Calculated properties

With HSE, we obtain for S<sub>O</sub> (site 1 of 4) in GaNbO<sub>4</sub> [C2/m, No. 12] (1 in 24) a substitution energy of 4.15 eV.
With HSE, we obtain for Sn<sub>Al</sub> in Al<sub>2</sub>C [P-3m1, No. 164] (1 in 18) (remark: doubtful: it includes the strain energy of another functional's geometry) a substitution energy of 1.67 eV.
With LDA, we obtain for an AgInBi(1 1 0) slab [F-43m, No. 216] (7.2 Å film) a work function of 4.61 eV.
With PET-OMAD-S (machine-learned potential), we obtain for Sn2GeTe4 [C2/m] a volume of 29.7 Å³ per atom.
With PET-OMat-S (machine-learned potential), we obtain for AgHg<sub>2</sub>GaS<sub>4</sub> [I-42m, No. 121] a volume of 24.5 Å³ per atom.
Calculations on GaAl<sub>2</sub>P<sub>2</sub>As [I-4m2, No. 119] with LDA yield a formation energy of -0.48 eV per atom.
Calculations on LaY<sub>3</sub>Ag<sub>2</sub> [P4/mmm, No. 123] with MACE-MPA-0 (machine-learned potential) yield a bulk modulus of 43 GPa.
Calculations on an isolated sheet of AgHS [Aem2, No. 39] (1 layer) with rVV10 yield a hole mass (harmonic mean over directions) of 0.463 m_e.
Calculations on the (100) surface of ZrSnO4 [I-4m2] (9.9 Å film) with GGA-PBEsol yield a surface energy of 1.12 J/m².
With r²SCAN, we obtain for a WCo<sub>2</sub>Ni(1 0 0) slab [I4/mmm, No. 139] (9.0 Å film) a surface energy of 3.41 J/m².
Calculations on CaMg<sub>2</sub>CdTe<sub>2</sub>Se<sub>2</sub> [I4/mmm, No. 139] with HSE yield a formation energy of -1.15 eV per atom.
With SevenNet-0 (machine-learned potential), we obtain for Sn<sub>Ca</sub> in CaO (1 in 16) a substitution energy of 4.48 eV.
Calculations on S<sub>Cl</sub> (site 2 of 2) in Fr<sub>2</sub>AsCl<sub>5</sub> [I4mm, No. 107] (1 in 20) with r2SCANh yield a calculated widest gap near the Fermi level of 2.421 eV, a calculated gap between filled and empty levels of 1.359 eV, a net spin moment of the cell of 1 μB and a largest spin moment on one atom of 0.220 μB.
With AM05, we obtain for AgSbSeS2 [Cm] a calculated band gap of 0.00 eV.
Calculations on a RuCo<sub>4</sub>Ni<sub>3</sub>(1 1 0) slab [Pmm2, No. 25] (10.1 Å film) with HSE yield a calculated band gap of 0.00 eV.
Calculations on a BeZn<sub>2</sub>STe<sub>2</sub>(10-10) slab [P6<sub>3</sub>mc, No. 186] (6.9 Å film) with HSE yield a calculated smallest direct gap of 2.399 eV.